vdW-DF-cx predicts that NbRuO4 (P21/c) (at 4 GPa) (remark: doubtful) has an average DOS within approximately ±0.4 eV of the Fermi level of 0.606 states/eV per atom and a spin polarisation in the vicinity of the Fermi level of -2.98 %.

GGA-PBEsol predicts that Mn3FeNi12 (P4/mmm) (+3% biaxial strain in the (001) plane) has an average DOS within approximately ±0.4 eV of the Fermi level of 0.956 states/eV per atom, a spin polarisation in the vicinity of the Fermi level of 1.86 % and a highest spin moment of any atom of 3.010 μB.

GGA-PBEsol predicts that cubic CuFe$_{2}$Se$_{4}$ (#227) has an average DOS within approximately ±0.4 eV of the Fermi level of 0.910 states/eV per atom, a spin polarisation in the vicinity of the Fermi level of -37.98 % and a highest spin moment of any atom of 0.536 μB.

r²SCAN predicts that monoclinic WReSe$_{4}$ (#11) (same cell size and shape as WReS$_{4}$) has an average DOS within approximately ±0.4 eV of the Fermi level of 0.313 states/eV per atom.